Computed values

PBEsol predicts that orthorhombic scandium disilicide [Cmcm, No. 63] has a phonon-limited resistivity at 300 K of 14.5 μΩ cm.